First-principles data

When tetragonal VNi2Zn(110) surface [P4/mmm] (slab thickness = 7.2 Å) is calculated with r2SCAN+rVV10, the DOS near EF (about ±0.2 eV) is 0.922 states/eV per atom.
We ran HSE06 on the (100) surface of LaIrPtSi2 [P4/nmm] (4.2 Å film) and found that its DOS near EF (about ±0.2 eV) is 0.525 states/eV per atom.
We ran rMS-RPBEl on monoclinic Ca2W2N5 [C2/m] and found that its DOS near EF (about ±0.2 eV) is 0.173 states/eV per atom.
When hexagonal Sr2Zn6Ga3(10-10) surface [P-62m] (slab thickness = 13.3 Å) is calculated with PBEsol, the DOS near EF (about ±0.2 eV) is 0.428 states/eV per atom.
When the (11-20) surface of BaPdAs [P-6m2] (10.8 Å film) is calculated with rev-vdW-DF2, the DOS near EF (about ±0.2 eV) is 0.796 states/eV per atom.
We ran TM on a (010) film of Mg3In2Ga (about 14 Å thick ({110} on the underlying tetragonal axes)) (remark: doubtful) and found that its DOS near EF (about ±0.2 eV) is 0.410 states/eV per atom.
We ran HSE06 on orthorhombic Ag7Cu3(010) surface [Amm2] (slab thickness = 4.0 Å) and found that its DOS near EF (about ±0.2 eV) is 0.289 states/eV per atom.
When tetragonal TiMoN(110) surface [I41md] (slab thickness = 7.4 Å) is calculated with PBEsol, the DOS near EF (about ±0.2 eV) is 0.839 states/eV per atom.
We ran WC on rhombohedral BaNiGa2(10-10) surface [R-3m] (slab thickness = 7.2 Å) and found that its DOS near EF (about ±0.2 eV) is 0.834 states/eV per atom.
We ran r²SCAN on the (101) surface of HfTi3Mn2 [P4/mmm] (8.6 Å film) (remark: doubtful) and found that its DOS near EF (about ±0.2 eV) is 0.739 states/eV per atom, its degree of spin polarisation around EF is -19.04 % and its maximum spin magnetic moment on a single atom is 4.105 Bohr magnetons.
We ran PBEsol on the (100) surface of Cu5Ge [Cmmm] (3.6 Å film) (remark: doubtful) and found that its DOS near EF (about ±0.2 eV) is 0.416 states/eV per atom.
When tetragonal Y5PdCu4(110) surface [P4/mmm] (slab thickness = 9.7 Å) is calculated with HSE06, the DOS near EF (about ±0.2 eV) is 0.659 states/eV per atom.
We ran r2SCAN+D3(BJ)-ATM on cubic TiVRhGa(110) surface [F-43m] (slab thickness = 6.5 Å) and found that its DOS near EF (about ±0.2 eV) is 0.503 states/eV per atom, its degree of spin polarisation around EF is 41.03 % and its maximum spin magnetic moment on a single atom is 2.409 Bohr magnetons.
We ran HSE12 on cubic WCr(110) surface [Pm-3m] (slab thickness = 8.5 Å) and found that its DOS near EF (about ±0.2 eV) is 0.472 states/eV per atom.
We ran r2SCAN+SOC on monoclinic Ge2SnTe4(110) surface [C2/m] (slab thickness = 15.5 Å) and found that its DOS near EF (about ±0.2 eV) is 0.316 states/eV per atom.
We ran LDA on tetragonal Hf2RuZn [P4/mmm] and found that its DOS near EF (about ±0.2 eV) is 0.433 states/eV per atom.